Cs2Ge3Te5 (C2/m), (010) surface, 6.5 Å film | PET-OMat-S+D3(BJ) (machine-learned potential) | E_surf: 0.29 J m⁻²
(11-20) MgLa2VO6 surface (R-3), 8.3 Å film | HISS (remark: doubtful: this k-mesh is coarse for a metal) | IP: 6.52 eV
CsCl-type CoSi, Nb atom occupying a Co lattice site (Nb_Co), 6.25% Nb | HSE06 (remark: doubtful) | net spin magnetic moment per cell: 12.62 μ_B | largest local magnetic moment (spin contribution): 1.134 μ_B
Zr3S4Te2 (P3m1), neutral vacant Zr site (Va_Zr) (site 2 of 3), 36-atom cell, from the pure elements | r2SCAN+D3(BJ) (remark: doubtful: the cell, or its vacuum, may be too small for this result) | defect formation energy: 5.35 eV
LaGa (Cmcm) | PBEsol | volume per atom: 24.3 Å³ per atom
Pt3NiSe8 (R-3m), Br atom occupying a Se lattice site (Br_Se) (next to 3 Pt), 1 in 32 | HISS | density of states within about 0.4 eV of the Fermi energy: 0.167 states/eV per atom
TiTaIn2 (P4/mmm) | r2SCAN | volume per atom: 19.1 Å³ per atom
Hf3FeRh2 (P4/mmm), Au atom occupying a Rh lattice site (Au_Rh), 1 in 8 | PBEsol | lattice constant a: 3.190 Å | cell parameter along the c axis: 9.705 Å | mean distance between the dopant and its 8 nearest neighbours: 2.834 Å | relative variation of the volume per atom: 1.114 %
Ti3Ir2Ge3 (P-62m), Ga atom occupying a Ge lattice site (Ga_Ge), 1 in 9 | r2SCAN | substitution energy: 0.06 eV
(10-11) Y2Pd4Sn surface (R-3m), 11.6 Å film | PBEsol | E_surf: 1.42 J m⁻²
Y2ScNiZn2 (P2/m) | PBEsol | density of states within about 0.4 eV of the Fermi energy: 0.745 states/eV per atom | modulus of rigidity (Hill average): 39.03 GPa | Hill Young's modulus EH: 100.5 GPa | excess enthalpy over a mechanical mixture of Cmmm Sc3NiZn2 and Cmmm Y3NiZn2: 29.04 meV atom⁻¹ | Poisson's ratio (Voigt–Reuss–Hill average): 0.288 | polycrystalline longitudinal elastic wave velocity vl: 4.726 km/s
Sc6As2P3S (P-1), Zr atom occupying a Sc lattice site (Zr_Sc) (next to 1 As, 3 P and 2 S), 1 in 18 | PET-OMat-S (machine-learned potential) | substitution energy: 0.49 eV
AuSnSb (R3) | r2SCAN | lattice constant a: 6.870 Å | cell parameter along the c axis: 16.82 Å | D_calc: 9.511 g/cm³ | average nearest-neighbor distance ⟨dNN⟩: 2.760 Å | mean nearest-neighbour (NN) distance of antimony for a coordination number of 4: 2.816 Å
MoVSe4 (Pm), sheet, 2 layers | r2SCAN | density of states within about 0.2 eV of the Fermi energy: 0.596 states/eV per atom
TaVGe (P-62m) | r2SCAN | magnetic moment per atom: 0.42 μB per atom
Ba2Ti2PN3 (Imma) | r2SCAN | average P nearest-neighbor distance: 2.364 Å
triclinic NbS3 | PBEsol+DMFT | highest long-lived on-site d-electron moment in the paramagnetic (PM) phase: 0.070 μ_B | largest unscreened (instantaneous) d-shell local moment: 1.626 μ_B
Cs2ThI4Br2 (I4/mmm) | BEEF-vdW | E_f: -1.84 eV atom⁻¹
thortveitite-type Sc2Si2O7, Ir atom occupying a Si lattice site (Ir_Si), 1 in 8 | PBEsol | calculated ε(lowest unoccupied) − ε(highest occupied): 0.664 eV
Fe2Ir2O7 (Fd-3m) | PET-OMat-S (machine-learned potential) (remark: not the ground state) | modulus of rigidity (Hill average): 85.16 GPa | Hill Young's modulus EH: 222.5 GPa | single-crystal elastic constant C11: 354.8 GPa | single-crystal elastic constant C12: 109.8 GPa | single-crystal elastic constant C44: 66.53 GPa | ω_max(Γ) of the simulation cell: 737.8 cm-1
Ni2Cu3AlIn4 (Cm) | PBEsol | E_f: -0.15 eV atom⁻¹
Nb5W2Mo5 (C2/m), neutral vacant Nb site (Va_Nb) (next to 6 Mo, 6 Nb and 2 W), 36-atom cell, from the pure elements | r2SCAN | defect formation energy: 4.14 eV
HgSe (Pmmn) | PBEsol | E_f: -0.15 eV atom⁻¹; vs observed: HgSe (α, F-43m): formation enthalpy -0.301 eV/atom (298 K, average of high-temperature measurements, third law vapour pressure)
Ba2Ag4SbAs3 (C222), Pb atom occupying an As lattice site (Pb_As) (5-fold site), 1 in 9 | HSE12s | density of states within about 0.4 eV of the Fermi energy: 0.294 states/eV per atom